DFT results

Within optB88-vdW, Al3Sb2Bi [I-4m2] is found to have an electron effective mass of 0.04 m₀.

Within GLLB-SC, SnGeO4 [P-421m] is found to have an electron effective mass of 0.23 m₀.

Within r2SCAN meta-GGA, MgGa2N2F2 [F-43m] is found to have an electron effective mass of 0.21 m₀.

K2Na2OI2 [I4/mmm] was studied in PBE+D3(BJ), where its electron effective mass equals 0.32 m₀.